formula  symmetry  theory  remark  result
Sn3Pd12Fe  P4/mmm  r2SCAN meta-GGA  -  mass density 11.22 g/cm³; energy above the lowest-energy combination of other phases 14 meV atom⁻¹; cohesive energy of the solid 4.38 eV atom⁻¹; total DOS at the Fermi energy 0.42 per eV per atom
(02-21) MoYF6 surface  R-3  r2SCAN meta-GGA  may be polar  surface energy 0.87 J/m^2
SmPtGe2  Immm  r2SCAN meta-GGA  -  partial density of platinum d states at the Fermi energy 0.159 per eV per Pt atom
GaInAg2Te4  I-4  r2SCAN+rVV10  -  mass density 5.95 g/cm³; energy above the lowest-energy combination of other phases 2 meV atom⁻¹; cohesive energy of the solid 3.07 eV atom⁻¹